Formula  Symmetry  Functional  Result  measured
KRbCl2F2  I4mm, no. 107  r2SCAN shifted to the HSE06 gap  refractive index at long wavelengths 1.65; electronic permittivity 2.73; refractive index at 589 nm 1.69; birefringence at long wavelengths 0.532; birefringence at 589 nm 0.614; onset of direct absorption at 1 per μm 4.97 eV  -
GaCoCuO4  Imma, no. 74  r2SCAN+U shifted to the HSE06 gap  refractive index at long wavelengths 2.57; electronic permittivity 6.58; refractive index at 589 nm 3.76; birefringence at long wavelengths 0.192; birefringence at 589 nm 1.224; onset of direct absorption at 1 per μm 1.88 eV  -
LaPb2SbO6  R-3, no. 148  r2SCAN shifted to the HSE06 gap  refractive index at long wavelengths 2.21; electronic permittivity 4.89; refractive index at 589 nm 2.29; birefringence at long wavelengths 0.014; birefringence at 589 nm 0.017; Abbe number 22  -
SrSbO2Cl  Cmcm, no. 63  r2SCAN shifted to the HSE06 gap  refractive index at long wavelengths 1.97; electronic permittivity 3.86; refractive index at 589 nm 2.01; birefringence at long wavelengths 0.110; birefringence at 589 nm 0.119; Abbe number 30  -
TiMnRbCl6  C2/c, no. 15  r2SCAN+U+rVV10 shifted to the HSE06 gap  refractive index at long wavelengths 1.71; electronic permittivity 2.93; refractive index at 589 nm 1.75; birefringence at long wavelengths 0.024; birefringence at 589 nm 0.032; onset of direct absorption at 1 per μm 2.99 eV  -
NiO2H2  Cm, no. 8  r2SCAN+U shifted to the HSE06 gap  refractive index at long wavelengths 1.78; electronic permittivity 3.16; refractive index at 589 nm 1.80; birefringence at long wavelengths 0.022; birefringence at 589 nm 0.024; Abbe number 44  NiO2H2 (theophrastite, P-3m1): refractive index = 1.76 (at 589 nm, along c, approximate)
Bi2Ba5O10  Cc, no. 9  r2SCAN shifted to the HSE06 gap  refractive index at long wavelengths 2.00; electronic permittivity 4.01; refractive index at 589 nm 2.08; birefringence at long wavelengths 0.054; birefringence at 589 nm 0.069; Abbe number 15  -
tetragonal NH4Br  -  r2SCAN+rVV10 shifted to the HSE06 gap  refractive index at long wavelengths 1.73; electronic permittivity 2.98; refractive index at 589 nm 1.75; birefringence at long wavelengths 0.012; birefringence at 589 nm 0.013; Abbe number 40  NH4Br (solid, Pm-3m): refractive index = 1.711 (single crystal, at 589.3 nm, 300 K), electronic permittivity = 2.9
FrIF2  R-3m, no. 166  r2SCAN shifted to the HSE06 gap + spin-orbit coupling  refractive index at long wavelengths 1.59; electronic permittivity 2.53; refractive index at 589 nm 1.61; birefringence at long wavelengths 0.197; birefringence at 589 nm 0.212; Abbe number 37  -
C4H12N6O4S2  C2/c, no. 15  r2SCAN+rVV10 shifted to the HSE06 gap  refractive index at long wavelengths 1.86; electronic permittivity 3.48; refractive index at 589 nm 1.98; birefringence at long wavelengths 0.622; birefringence at 589 nm 0.853; onset of direct absorption at 1 per μm 3.17 eV  -
AcCu2NaF8  I422, no. 97  r2SCAN shifted to the HSE06 gap  refractive index at long wavelengths 1.49; electronic permittivity 2.21; refractive index at 589 nm 1.50; birefringence at long wavelengths 0.023; birefringence at 589 nm 0.024; Abbe number 83  -
PbSeHBr  C2/m, no. 12  r2SCAN+rVV10 shifted to the HSE06 gap  refractive index at long wavelengths 2.44; electronic permittivity 5.95; refractive index at 589 nm 2.63; birefringence at long wavelengths 0.152; birefringence at 589 nm 0.218; onset of direct absorption at 1 per μm 2.48 eV  -
TlCu(CO3)(OH)  P6_3/m, no. 176  r2SCAN+rVV10 shifted to the HSE06 gap  refractive index at long wavelengths 1.83; electronic permittivity 3.35; refractive index at 589 nm 1.87; birefringence at long wavelengths 0.058; birefringence at 589 nm 0.062; Abbe number 33  -
CaLi2Br4  C2/m, no. 12  r2SCAN+rVV10 shifted to the HSE06 gap  refractive index at long wavelengths 1.73; electronic permittivity 2.99; refractive index at 589 nm 1.76; birefringence at long wavelengths 0.017; birefringence at 589 nm 0.019; Abbe number 36  -
Ba2CaCuV2F14  C2/c  r2SCAN+U shifted to the HSE06 gap  refractive index at long wavelengths 1.56; electronic permittivity 2.43; refractive index at 589 nm 1.59; birefringence at long wavelengths 0.023; birefringence at 589 nm 0.045; Abbe number 21  -
Tl2SrVCl6  R-3  r2SCAN+U+rVV10 shifted to the HSE06 gap  refractive index at long wavelengths 1.88; electronic permittivity 3.54; refractive index at 589 nm 1.93; birefringence at long wavelengths 0.020; birefringence at 589 nm 0.022; Abbe number 28  -
C16H19BrFeO3  P2_1, no. 4  r2SCAN+rVV10 shifted to the HSE06 gap  refractive index at long wavelengths 1.69; electronic permittivity 2.86; refractive index at 589 nm 1.71; birefringence at long wavelengths 0.058; birefringence at 589 nm 0.068; Abbe number 44  -
PuSr2LiSe4  P2/m, no. 10  r2SCAN+rVV10 shifted to the HSE06 gap  refractive index at long wavelengths 2.31; electronic permittivity 5.35; refractive index at 589 nm 2.52; birefringence at long wavelengths 0.104; birefringence at 589 nm 0.270; onset of direct absorption at 1 per μm 2.18 eV  -
NaLiCeSe3  P21/m  r2SCAN+rVV10 shifted to the HSE06 gap  refractive index at long wavelengths 2.65; electronic permittivity 7.03; refractive index at 589 nm 3.51; birefringence at long wavelengths 0.251; birefringence at 589 nm 0.732; onset of direct absorption at 1 per μm 1.93 eV  -
CsCmS2  R-3m  r2SCAN+rVV10 shifted to the HSE06 gap  refractive index at long wavelengths 2.24; electronic permittivity 5.01; refractive index at 589 nm 2.36; birefringence at long wavelengths 0.103; birefringence at 589 nm 0.143; Abbe number 12  -
Mg2AgRb2F7  I4/mmm, no. 139  r2SCAN shifted to the HSE06 gap  refractive index at long wavelengths 1.48; electronic permittivity 2.19; refractive index at 589 nm 1.49; birefringence at long wavelengths 0.002; birefringence at 589 nm 0.002; Abbe number 89  -
LiAuSe  Fddd  r2SCAN shifted to the HSE06 gap  refractive index at long wavelengths 2.56; electronic permittivity 6.54; refractive index at 589 nm 2.77; birefringence at long wavelengths 0.030; birefringence at 589 nm 0.055; onset of direct absorption at 1 per μm 2.75 eV  -
IrBaTeO6  P312, no. 149  r2SCAN shifted to the HSE06 gap  refractive index at long wavelengths 2.08; electronic permittivity 4.32; refractive index at 589 nm 2.18; birefringence at long wavelengths 0.243; birefringence at 589 nm 0.405; onset of direct absorption at 1 per μm 1.86 eV  -
VNa6Br8  Fm-3m, no. 225  r2SCAN+U+rVV10 shifted to the HSE06 gap  refractive index at long wavelengths 1.70; electronic permittivity 2.88; refractive index at 589 nm 1.72; Abbe number 39; onset of direct absorption at 1 per μm 6.00 eV; computed onset above band gap 1.87 eV  -
Be2MgCs2S4  C2/m, no. 12  r2SCAN shifted to the HSE06 gap  refractive index at long wavelengths 2.08; electronic permittivity 4.33; refractive index at 589 nm 2.14; birefringence at long wavelengths 0.022; birefringence at 589 nm 0.022; Abbe number 25  -
C26H18F8N4O8  P-1, no. 2  r2SCAN+rVV10 shifted to the HSE06 gap  refractive index at long wavelengths 1.72; electronic permittivity 2.94; refractive index at 589 nm 1.75; birefringence at long wavelengths 0.291; birefringence at 589 nm 0.326; Abbe number 26  -
Ti2Pt2GaBi  I-42d  r2SCAN shifted to the HSE06 gap  refractive index at long wavelengths 4.35; electronic permittivity 18.9; refractive index at 589 nm 6.69; birefringence at long wavelengths 0.005; birefringence at 589 nm 0.394; onset of direct absorption at 1 per μm 1.56 eV  -
CeRb2CsF6  P2_1/c, no. 14  r2SCAN+U shifted to the HSE06 gap  refractive index at long wavelengths 1.44; electronic permittivity 2.07; refractive index at 589 nm 1.45; birefringence at long wavelengths 0.006; birefringence at 589 nm 0.006; Abbe number 79  -
matlockite (PbClF)  P4/nmm, no. 129  r2SCAN shifted to the HSE06 gap + spin-orbit coupling  refractive index at long wavelengths 2.11; electronic permittivity 4.43; refractive index at 589 nm 2.18; birefringence at long wavelengths 0.115; birefringence at 589 nm 0.134; Abbe number 22  refractive index = 2.15 (single crystal, at 420 nm)
InKAs  C2/m, no. 12  r2SCAN+rVV10 shifted to the HSE06 gap  refractive index at long wavelengths 2.98; electronic permittivity 8.88; refractive index at 589 nm 3.52; birefringence at long wavelengths 0.399; birefringence at 589 nm 0.574; onset of direct absorption at 1 per μm 1.23 eV  -
TiLi3NaS4  P-43m, no. 215  r2SCAN shifted to the HSE06 gap  refractive index at long wavelengths 1.97; electronic permittivity 3.87; refractive index at 589 nm 2.06; Abbe number 15; onset of direct absorption at 1 per μm 4.08 eV; computed onset above band gap 0.35 eV  -
YPrCl3  C2/m, no. 12  r2SCAN+rVV10 shifted to the HSE06 gap  refractive index at long wavelengths 2.79; electronic permittivity 7.76; refractive index at 589 nm 2.06; birefringence at long wavelengths 0.395; birefringence at 589 nm 1.121; onset of direct absorption at 1 per μm 1.20 eV  -